Computed values

Crystal; Space group; Method; Remark; Result; experiment
CrSi2; Fm-3m; PBE; -; ΔE_f 0.18 eV atom⁻¹; CrSi2 (P6222): formation enthalpy -80 kJ/mol, or -0.276 eV/atom (298 K)
Ca2TiSnO6; Pmm2; rigid-ion Morse (force field); doubtful; average volume per atom 12.2 Å3/atom; -